Simulation summary

[PBE] TiZn2 (P63/mmc) (remark: doubtful): N(E) within ~0.4 eV of E_F = 0.672 states/eV per atom
[PBE] Mn2AlO4 (Imma), +1.5% biaxial strain in the (001) plane (remark: doubtful): N(E) within ~0.4 eV of E_F = 0.338 states/eV per atom
[LDA] VMo3Se8 (Imm2): N(E) within ~0.4 eV of E_F = 0.360 states/eV per atom
[r2SCAN] Pd₄S₅F₃ (No. 44): N(E) within ~0.4 eV of E_F = 0.479 states/eV per atom
[LDA] ZrNi₆Si₆ (No. 191), +1.5% strain along the [0001] axis, no transverse cell relaxation: N(E) within ~0.4 eV of E_F = 0.586 states/eV per atom
[PBEsol] Hf₂ZrTaO₈ (No. 25), biaxially strained by -1% in the (001) plane (remark: doubtful): N(E) within ~0.4 eV of E_F = 0.300 states/eV per atom
[r²SCAN+D3(BJ)] Mo3ReS8 (P-6m2): N(E) within ~0.4 eV of E_F = 0.258 states/eV per atom
[GFN1-xTB (tight binding)] TaW3S4Se4 (P3m1), -1.5% uniaxial strain along [1-100], other dimensions held: N(E) within ~0.4 eV of E_F = 0.262 states/eV per atom, total energy per atom referenced to zero strain = 2.297 meV per atom, uniaxial stress σ (positive in tension) = -2.805 GPa